First-principles data

MgZrO3 [R3c], (11-20) surface / DFT (r2SCAN) / ionization potential (IP) 6.9 eV
InS(100) on top of HfSe3(101) / r2SCAN+rVV10 with HSE06 band edges / VBM of InS relative to HfSe3 -0.702 eV / CBM of InS relative to HfSe3 0.359 eV